Computed values

Compound	Space group	System	Theory	Remark	Result
AuCu2Zn	Pmmm, #47	-	DFT-PBEsol	-	density of states within about 0.2 eV of the Fermi level 0.278 states/eV per atom; mean Fermi velocity 9.902 10⁵ m/s; shear modulus (Hill average) 38.77 GPa; Young's modulus (Hill average) 107.3 GPa; Poisson's ratio (Hill average) 0.384; longitudinal speed of sound in a polycrystal 4.112 km/s
Sc2Ag3	I4/mmm	(110) surface, 4.9 Å film	DFT (LDA)	-	density of states within about 0.2 eV of the Fermi level 0.923 states/eV per atom
Ga2Al2N3P	R3m, #160	substitutional Hg on the Al site (3-fold site), substitution level 1/8	DFT-HSE06	-	substitution energy 3.07 eV
LaRh2CoGa4	R-3m, #166	(11-20) face, 8.3 Å thick film	DFT-HSE06	-	calculated band gap 0.00 eV
YNb2Al4	I4/mmm, #139	substitutional Ta on the Nb site, substitution level 1/8	DFT-PBEsol	-	density of states within about 0.4 eV of the Fermi level 0.596 states/eV per atom
Ga2Ge2O7	P21/c, #14	-	DFT-HSE06	-	calculated widest gap near the Fermi level 4.554 eV; calculated gap between filled and empty levels 4.554 eV
Ra2ScWO6	Fm-3m, #225	substitutional Nb on the W site, substitution level 1/4	DFT-PBEsol	-	density of states within about 0.4 eV of the Fermi level 0.237 states/eV per atom
FeBiO4	Cmmm, #65	neutral O-site vacancy (4-fold site), 24-atom cell, chemical potentials of the pure elements	DFT-PBEsol	doubtful: a label or description may not fit the structure that was computed	defect formation energy 0.57 eV
Hf4Zr3ScAl12	P1, #1	-	PET-OMat-S (machine-learned potential)	-	transverse speed of sound in a polycrystal 3.332 km/s; elastic Debye temperature 415.2 K
CoPt8	I4/mmm, #139	(110) face, 11.7 Å thick film	DFT-HSE06	-	net moment 0.58 μB/atom
rhombohedral Ni3C	-	substitutional F on the C site, substitution level 1/8	PET-MAD-S 1.6 (machine-learned potential)	-	substitution energy 0.30 eV
SrMg4Y3	P4/mmm, #123	substitutional Cd on the Mg site, substitution level 1/16	MS0	-	density of states within about 0.4 eV of the Fermi level 0.890 states/eV per atom
PrFeSi	P4/nmm	(100) surface, 4.0 Å film	DFT-PBEsol	doubtful	work function 3.22 eV
Co2Ag2Cu	-	(001)-oriented slab, thickness ≈ 11 Å, indices referred to the ordered cell, Ru substituted for the outermost Ag	DFT-r2SCAN	doubtful	work function 4.83 eV
YAgS2	P3m1, #156	neutral Y on the Ag site, 36-site supercell	DFT-r2SCAN	-	mean outward shift of the defect site's first shell of neighbours 0.010 Å; largest shift of a host atom 0.122 Å
PdAl3	P21/m	Cd substituting for Al (3-fold site), 5.56% Cd	DFT-HSE06	-	density of states within about 0.4 eV of the Fermi level 0.220 states/eV per atom